Ir$_4$SnB$_2$ [No. 140] by DFT-r2SCAN → density 15.22 g/cm³, energy above competing phases 215 meV/atom, cohesive energy 6.35 eV/atom, states at Fermi level 0.46 per eV per atom
Rb2SrCl4 [I4/mmm] by r2SCAN+rVV10 → density 3.30 g/cm³, cohesive energy 3.74 eV/atom
LaGaOI$_2$ [No. 129] by rev-vdW-DF2 → density 5.54 g/cm³
SbBO4 [I-4] by r2SCAN+rVV10 → density 4.26 g/cm³, energy above competing phases 178 meV/atom, cohesive energy 5.18 eV/atom
SrMgPF [No. 129] by DFT-r2SCAN → density 3.39 g/cm³, energy above competing phases 22 meV/atom, cohesive energy 4.23 eV/atom
yttrium oxycarbonate [No. 63] by r2SCAN+D4 → density 4.65 g/cm³
MoCoCa2O6 [R3] by r2SCAN+U → density 4.68 g/cm³, energy above competing phases 31 meV/atom
CsGa2I7 [C2] by r2SCAN+rVV10 → density 4.57 g/cm³, energy above competing phases 1 meV/atom, cohesive energy 2.54 eV/atom
galena (PbS) [Fm-3m] by r2SCAN+rVV10 → density 7.58 g/cm³, cohesive energy 3.76 eV/atom [experimental value: density 7.5 g/cm³ (cubic), cohesive energy 574.2 kJ/mol (standard enthalpy of atomisation at 298 K)]
SnIF [Pmn21] by r2SCAN+rVV10 → density 5.49 g/cm³, energy above competing phases 31 meV/atom, cohesive energy 3.40 eV/atom
Zn2GaSbO6 [R3] by DFT-r2SCAN → density 6.51 g/cm³, energy above competing phases 23 meV/atom, cohesive energy 4.27 eV/atom
CsNb6Se8 [P-3] by r2SCAN+rVV10 → density 6.95 g/cm³, energy above competing phases -3 meV/atom, cohesive energy 5.31 eV/atom, states at Fermi level 0.15 per eV per atom